Calculated properties

At the LC-ωPBE level, ordered In0.25Ga0.25Al0.5N in Amm2 (remark: doubtful: the run may have ended in a false, metastable or unconverged electronic or spin state) shows a calculated smallest direct gap of 8.238 eV.

According to r2SCAN+D3(BJ)-ATM+SOC, Ti4ZnAlN2 in P-6m2 has a density of states within about 0.2 eV of the Fermi level of 0.399 states/eV per atom.

According to DFT (r2SCAN), WRu in P4/nmm has a density of states within about 0.2 eV of the Fermi level of 0.958 states/eV per atom.

According to MACE-MPA-0 (machine-learned potential), BeMgSe2 in P-4m2 has a bulk modulus of 58 GPa.